Calculated properties

According to DFT (PBEsol), MgCdHg3Te5 [Imm2] (remark: doubtful: the gap is so narrow that the bands may be crossed or inverted) has a computed minimum direct energy gap of 0.022 eV.
At the PBE+D3(BJ) level, Ga3P2As [Imm2] shows an average volume per atom of 21.4 Å³/atom.
According to MACE-MPA-0 (machine-learned potential), CoAgAl2 [P4/mmm] has an elastic tensor component C44 of 62.71 GPa, a Poisson's ratio (Hill) of 0.334, a longitudinal sound velocity v_l (polycrystalline) of 5.628 km s⁻¹, a transverse elastic wave velocity in the polycrystal of 2.811 km s⁻¹ and a θ_D from elastic constants of 391.4 K.
At the DFT (PBE) level, NbSbI [P3m1] shows a N(E) within ~0.2 eV of E_F of 0.874 states/eV per atom and a mean Fermi velocity ⟨v_F⟩ of 3.399 10⁵ m/s.
According to CHGNet 0.3.0 (machine-learned potential), thiospinel MgCr2S4 (5 GPa) has an average volume per atom of 17.9 Å³/atom.
According to revTPSS, Cd4Mn2S3Se3 [P3m1] has a CBM effective mass of 0.09 m_e.
According to DFT (PBE), hexagonal WSi2 [P6222] (-4.5% biaxial (0001) strain at constant perpendicular cell length) has a strain-induced change in total energy of 103.1 meV per atom and a half-trace of the in-plane stress tensor (compression negative) of -30.16 GPa.
At the DFT (PBEsol) level, CsCl-type VFe shows a net magnetic moment μ of 0.39 μ_B/atom. When it is measured, the saturation moment per atom is 0.49 μB (CuZn type, 0 K, ordered state).